DFT results

At the ωB97M-V//ωB97X-D3(BJ) level, the gas-phase ion-pair formation e⁻ + Rh(OMe) → Rh⁺ + OCH3⁻ + e⁻ (remark: not checked against measurements; an atom's spin-orbit lowering may be too small) shows a thermochemical threshold Eth(0 K) of 8.32 eV. According to optB88-vdW on rev-vdW-DF2 geometries, an ordered monolayer of the silanetriol C11H26O3Si (O-H* + R-Si(OH)3 → O-Si(OH)2R* + H2O, R = undecyl) on OH-terminated α-quartz SiO2(0001) with 9.7 geminal OH groups per nm² (remark: not checked against measurements; the silanes aren't cross-linked; a small difference, which magnifies errors; at one density or more, includes a rearrangement of the surface) has an incremental reaction energy per added molecule (3.25 → 4.87 nm⁻², negative if exothermic) of -1.9 eV. According to PBEsol + Boltzmann transport with a constant mean free path, BaNi2P4 (No. 139) (r2SCAN structure) (remark: not checked against measurements) has an orbital MR (B ⊥ I, Bλ = 100 T nm, three-axis average) of 2.5 %, an orbital MR (B ⊥ I, Bλ = 1000 T nm, three-axis average) of 63 %, a three-axis-averaged longitudinal orbital magnetoresistance at Bλ = 100 T·nm of 0.98 % and a three-axis-averaged longitudinal orbital magnetoresistance at Bλ = 1000 T·nm of 15 %. According to r²SCAN+rVV10, P21/c ZrO2 with 3.12% of the cations replaced by Al and 3.12% by Ta (stress-free, one quasi-random Zr30AlTaO64 cell) (remark: not checked against measurements) has an average high-frequency dielectric constant ε∞ of 4.87. At the scalar-relativistic r²SCAN level, the Na + Tc system (two neutral atoms in free space) (lowest electronic state found) shows an energy of the highest occupied orbital at an internuclear distance of 0.5 Å of -5.00 eV, an energy of the highest occupied orbital at an internuclear distance of 0.6 Å of -5.14 eV, an energy of the highest occupied orbital at an internuclear distance of 0.7 Å of -4.89 eV, an energy of the highest occupied orbital at an internuclear distance of 0.8 Å of -4.34 eV, an energy of the highest occupied orbital at an internuclear distance of 0.9 Å of -3.87 eV and an energy of the highest occupied orbital at an internuclear distance of 1 Å of -4.34 eV. According to HSE06 on r²SCAN geometries, an O atom (bonded to 1 In and 2 Ga; 3.28 Å from the defect) at an O vacancy (charge +2; the missing O was bonded to 1 Ga and 3 Zn; nearest metals Zn at 2.1 Å, Zn at 2.1 Å, Ga at 2.1 Å, Zn at 2.3 Å and Ga at 3.1 Å) in amorphous InGaZnO4 (remark: such values missed their lab check; a learned potential made the glass) has a ¹⁷O NMR quadrupolar coupling parameter C_Q of 4.21 MHz. At the RPBE//rev-vdW-DF2 level, the NH* + O* -> OH* + N* step on the Ir(211) slab shows an activation energy relative to the separately adsorbed reactants of 1.38 eV. At the ωB97X-D3(BJ) level, gaseous RhH(PF3)4 (name: hydridotetrakis(trifluorophosphine)rhodium) shows a Rh-H internuclear distance of 1.593 Å, a shortest Rh–P bond length (central atom to ligand) of 2.204 Å, a maximum centre-to-ligand Rh–P distance of 2.215 Å, a smallest angle subtended at rhodium by its hydrogen and phosphorus neighbours of 82 deg, a θ_max(H–Rh–P) of 180 deg and a smallest P–Rh–P bond angle of 98 deg. According to r²SCAN on HSE06 geometries, the V_O–Ti_Hf complex in monoclinic HfO2 (charge +1, spin 1/2, on the O site with 3 Hf at a mean 2.08 Å, about C1 symmetry, nucleus: Hf with 7 O at 2.04 to 2.24 Å, 3.43 Å from the atom with the most spin) (remark: hardly checked against measurements for such a metal; the isotropic part lacks core polarization) has a Hf-177 isotropic HFCC of 6.16 MHz and an axial part (A∥ − A_iso)/2 of the ¹⁷⁷Hf hyperfine tensor of 0.21 MHz. At the r²SCAN level, the F_i–Ge_Zr complex in baddeleyite (ZrO2) (charge -3) shows a Bader atomic charge at a single Zr site (distance to defect centre: 2.9 Å) of 2.68 e, a mean Bader charge per atom for 2 O atoms lying 3.2 Å from the defect center of -1.29 e, a mean Bader charge per atom for 2 O atoms lying 3.6 Å from the defect center of -1.34 e, a mean Bader charge per atom for 2 O atoms lying 3.8 Å from the defect center of -1.31 e, a mean Bader charge per atom for 2 Zr atoms lying 3.9 Å from the defect center of 2.66 e and a Bader atomic charge at a single O site (distance to defect centre: 4.1 Å) of -1.30 e. According to PBE0-D3(BJ)/SMD//B3LYP-D4 with no outer waters, the displacement of one H2O from [Co(H2O)6]²⁺(aq) by C2H3N4⁻(aq) to form [Co(C2H3N4)(H2O)5]⁺(aq) (ligand, in any protonation state: 3-amino-1,2,4-triazole) (remark: the same calculation in ωB97M-V/SMD missed its lab check; the method's mean absolute error on like measurements is 8.8 log units) has a log10 of the complex formation constant at 25 °C of 11.3. At the HSE06-D3(BJ)//r²SCAN+rVV10 with a ωB97M-V cluster correction level, the reaction CH3* + H* → CH4(g) (recombinative desorption) at the two atoms of the upper terrace's last dimer (Ge-CH3 and Ge-H) on otherwise H-covered Si(001)-2×1 with rebonded SB steps (4.73 nm² cell) (remark: not checked against measurements) shows a reaction energy with products at infinite separation of 1.23 eV, a reaction energy with products still adsorbed of 1.03 eV and a desorption energy of the gaseous product of 0.20 eV.